First-principles data

Ca3(BH4)3(BO3) [Cmc21], electrons
functional: r²SCAN+SOC
absolute Seebeck coefficient S(T = 600 K) at doping level N = 1e+18 cm⁻³: -582 μV K⁻¹
absolute Seebeck coefficient S(T = 600 K) at doping level N = 1e+19 cm⁻³: -385 μV K⁻¹
absolute Seebeck coefficient S(T = 600 K) at doping level N = 1e+20 cm⁻³: -198 μV K⁻¹
absolute Seebeck coefficient S(T = 600 K) at doping level N = 1e+21 cm⁻³: -61 μV K⁻¹

24R-SiC [R3m]
functional: DFT (r2SCAN)
1D u_rms(Si) at 298 K: 0.049 Å
1D u_rms(C) at 298 K: 0.054 Å

tetragonal Au2BaS2 [I4_1/amd], holes
functional: HSE06+SOC
largest ratio of power factor to scattering time at room temperature: 14 ×10¹⁰ W/(m K² s)
largest ratio of power factor to scattering time at 600 K: 30 ×10¹⁰ W/(m K² s)
largest ratio of power factor to scattering time at 900 K: 42 ×10¹⁰ W/(m K² s)

monoclinic Nb4Li2O11 [C2/c]
functional: DFT (r2SCAN)
remark: has imaginary modes
electronic contribution to the dielectric constant: 5.44
optical index n: 2.33
birefringence δ: 0.101
sub-bandgap reflectance: 0.160
electronic polarizability: 29.3 Å³ per formula unit
maximum polar-mode LO frequency ω_LO: 910 1/cm